{"compound": "Li2FeAuAs2", "space_group": "P-4m2", "method": "r2SCAN", "ΔH_f [eV atom⁻¹]": -0.4}
{"compound": "NaBaVS4", "space_group": "Ama2", "method": "PBE", "ΔH_f [eV atom⁻¹]": -1.3}
{"compound": "RbKAgAs", "space_group": "Ama2", "method": "r2SCAN+rVV10", "ΔH_f [eV atom⁻¹]": -0.5}
{"compound": "Tl2Fe2Cr2O11", "space_group": "R3m", "method": "r2SCAN+U", "ΔH_f [eV atom⁻¹]": -1.4}
{"compound": "PdSnF8", "space_group": "C2/c", "method": "r2SCAN", "ΔH_f [eV atom⁻¹]": -2.0}
{"compound": "NbMnZn", "space_group": "P-62m", "method": "r2SCAN", "ΔH_f [eV atom⁻¹]": 0.0}
{"compound": "LaZnSi", "space_group": "P6_3/mmc", "method": "PBE", "ΔH_f [eV atom⁻¹]": -0.6}
{"compound": "Lu2Pd4ZnIn", "space_group": "P4/mmm", "method": "PBE", "ΔH_f [eV atom⁻¹]": -0.8}